DFT results

crystal	space group	case	theory	remark	theoretical E_gap [eV]
Co3V(0001) surface	R-3m	t_film = 8.0 Å	GGA-PBEsol	doubtful	0.00
YNi4Sb2	P42/mnm	(100) surface, 3.7 Å film	HSE	-	0.00
Co5Fe4	I4/mmm	-	PBEsol+DMFT	-	0.00
ordered InAs0.8Sb0.2	I-4	-	HSE12	-	0.54
HgCd4S2Se3	R3m	-	HSE	-	0.98
YMn2Si2	I4/mmm	(100) surface, 3.8 Å film	TM	-	0.00
RbCl2F	P4/mmm	-	GGA-PBEsol	-	2.25
VLaBaO4	Cmcm	-	HSEsol	doubtful	0.64